DFT results

an O vacancy with added 2 F near the interface of orthorhombic Hf0.5Zr0.5O2(100) on amorphous SiO2 (0.3 Å into the orthorhombic Hf0.5Zr0.5O2 from interface 1) was studied in TASK (remark: one site in one model; one charge is only metastable; the defect moves or rebonds away from this site; the same calculation in HSE06 missed its lab check), where its transition level above valence band of orthorhombic Hf0.5Zr0.5O2 (+2/+1) equals -0.32 eV.